| crystal | symmetry | system | functional | result |
|---|---|---|---|---|
| PtTe2 | C2/m, no. 12 | substitutional Ga on the Pt site, 1/12 substitution | vdW-DF2 | density of states within about 0.4 eV of the Fermi level 0.336 states/eV per atom |
| In3Ti2Hf3 | P63/mcm, no. 193 | - | MS-PBEl | density of states within about 0.4 eV of the Fermi level 1.009 states/eV per atom |
| SrRuRhP2 | I-4m2 | K substituting for Sr, 1 in 5 | LDA | density of states within about 0.4 eV of the Fermi level 0.313 states/eV per atom |
| In3Au8 | C2/m, no. 12 | - | HSE | density of states within about 0.4 eV of the Fermi level 0.226 states/eV per atom |
| Al4CoRh2 | P4/mmm, no. 123 | neutral Al antisite on the Co site, calculated in a cell of 28 atoms | r²SCAN+rVV10 | density of states within about 0.4 eV of the Fermi level 0.314 states/eV per atom; spin polarisation near the Fermi level 12.05 %; net spin moment of the cell 1.74 μB; largest spin moment on one atom 1.057 μB |
| AlSc2 | P63/mmc, no. 194 | substitutional Ga on the Al site, 1/12 substitution | r²SCAN | density of states within about 0.4 eV of the Fermi level 1.016 states/eV per atom |
| Zr6CuSb2 | P-62m | - | r²SCAN+SOC | density of states within about 0.4 eV of the Fermi level 0.759 states/eV per atom |
| PtCr4Mo | F-43m, no. 216 | substitutional W on the Cr site, 1/16 substitution | r²SCAN | density of states within about 0.4 eV of the Fermi level 0.881 states/eV per atom |
| CrB-type ScSi | Cmcm | Ir substituting for Si, 1 in 14 | MS1 | density of states within about 0.4 eV of the Fermi level 0.537 states/eV per atom |
| Nb3TaHf4N8 | Pm, no. 6 | neutral Ta antisite on the Nb site (site 1 of 3), calculated in a cell of 32 atoms | HSE | density of states within about 0.4 eV of the Fermi level 0.180 states/eV per atom |
| AgPt3La2Si4 | P-4m2, no. 115 | neutral missing Si atom (site 1 of 3), calculated in a cell of 40 atoms | r²SCAN+SOC | density of states within about 0.4 eV of the Fermi level 0.446 states/eV per atom |
| Ru2FeB3 | R32, no. 155 | - | GGA-PBEsol | density of states within about 0.4 eV of the Fermi level 0.381 states/eV per atom; energy of mixing from RuB and FeB in the P-6m2 structure 37.29 meV/atom |
| Y8C3NSe4 | R-3m, no. 166 | substitutional Zr on the Y site (next to 2 C and 1 N), doped with 3.12% zirconium | HSE | density of states within about 0.4 eV of the Fermi level 0.171 states/eV per atom |
| ZrHfCS | R3m, no. 160 | neutral missing C atom, calculated in a cell of 28 atoms | HISS+SOC | density of states within about 0.4 eV of the Fermi level 0.249 states/eV per atom |
| Ni7Pd4Fe | P2/m, no. 10 | - | r²SCAN | density of states within about 0.4 eV of the Fermi level 0.975 states/eV per atom; spin polarisation near the Fermi level -71.89 %; largest spin moment on one atom 3.389 μB; energy of mixing from Fe5Ni7 and Pd5Ni7 in the Cmmm structure -29.12 meV/atom |
| AlCu3Ti2 | P63/mmc, no. 194 | neutral Al antisite on the Ti site, calculated in a cell of 36 atoms | LDA | density of states within about 0.4 eV of the Fermi level 0.932 states/eV per atom; spin polarisation near the Fermi level 14.69 %; net spin moment of the cell 12.22 μB; largest spin moment on one atom 1.010 μB |
| Nb3Ti3Hf2C4 | P3m1, no. 156 | - | MS-PBEl | density of states within about 0.4 eV of the Fermi level 0.658 states/eV per atom |
| NiAs-type AlP | - | substitutional Hg on the Al site, 1/18 substitution | r²SCAN | density of states within about 0.4 eV of the Fermi level 0.219 states/eV per atom |
| Fe2Co8Ni5Pd | Cm | - | BEEF-vdW | density of states within about 0.4 eV of the Fermi level 1.070 states/eV per atom; spin polarisation near the Fermi level -70.79 %; largest spin moment on one atom 2.670 μB |
| Cu3SbSe4 | Pmn21 | neutral Sb vacancy, 32-atom cell | HSE | density of states within about 0.4 eV of the Fermi level 0.372 states/eV per atom |
| NbWMoCo5 | Amm2 | neutral Mo-on-W antisite, 32-atom cell | HSE | density of states within about 0.4 eV of the Fermi level 0.458 states/eV per atom; spin polarisation near the Fermi level 2.11 %; net spin moment of the cell 26.06 μB; largest spin moment on one atom 1.875 μB |
| Co3Si | P63/mmc, no. 194 | substitutional As on the Co site, 1/18 substitution | GGA-PBEsol | density of states within about 0.4 eV of the Fermi level 1.238 states/eV per atom |
| Ti3Mo4RuN8 | Cm | neutral Ti vacancy (site 2 of 3), 32-atom cell | HSE12 | density of states within about 0.4 eV of the Fermi level 0.208 states/eV per atom |
| NiRu2B2 | P4/mbm, no. 127 | substitutional Co on the Ru site, 1/16 substitution | optB86b-vdW | density of states within about 0.4 eV of the Fermi level 0.681 states/eV per atom |